| Compound | Space group | Case | Method | Result |
|---|---|---|---|---|
| CoFe | C2/m, monoclinic | +1.5% biaxial strain in the (001) plane | GGA-PBEsol | longest Co bond length in the first coordination shell 2.461 Å; relative change in the (001) interplanar spacing -1.183 % |
| CoGaGe | Pnma, orthorhombic | - | r²SCAN | longest Co bond length in the first coordination shell 2.670 Å |
| W2Co3PtNi2 | Pmm2, orthorhombic | +0.75% uniaxial strain along [001] | r²SCAN | longest Co bond length in the first coordination shell 2.809 Å; strain averaged over the two transverse directions -0.278 % |
| FeCo10Ni | Pmm2, orthorhombic | at 20 GPa | GGA-PBEsol | longest Co bond length in the first coordination shell 2.407 Å; volume strain εV -7.067 % |
| Cs2CoSeSF | Cm, monoclinic | +1% uniaxial strain along [11-20] | HSE | longest Co bond length in the first coordination shell 2.466 Å; strain averaged over the two transverse directions -0.229 % |
| Co6Sn5Al | Cmmm, orthorhombic | +3.6% biaxial strain in the (010) plane | r²SCAN | longest Co bond length in the first coordination shell 3.333 Å; relative change in the (010) interplanar spacing -3.971 % |
| Co6CuAg | Pmm2, orthorhombic | at 2.5 GPa | r²SCAN | longest Co bond length in the first coordination shell 2.778 Å; volume strain εV -1.349 % |
| CsCoS2 | Immm | -0.75% biaxial strain in the (100) plane | r²SCAN | longest Co bond length in the first coordination shell 2.219 Å; relative change in the (100) interplanar spacing 0.404 % |
| CoNi4Cu3 | P2/m | +2% biaxial strain in the (001) plane | GGA-PBEsol | longest Co bond length in the first coordination shell 2.526 Å; relative change in the (001) interplanar spacing -1.324 % |
| RhCo6 | C2/m, monoclinic | +0.5% biaxial strain in the (001) plane | r²SCAN | longest Co bond length in the first coordination shell 2.588 Å; relative change in the (001) interplanar spacing -0.314 % |
| FeCo3 | Pmmn, orthorhombic | - | GGA-PBEsol | longest Co bond length in the first coordination shell 2.484 Å |
| MoRu4Co3 | Cmm2, orthorhombic | at 4.5 GPa | r²SCAN | longest Co bond length in the first coordination shell 2.700 Å; volume strain εV -1.602 % |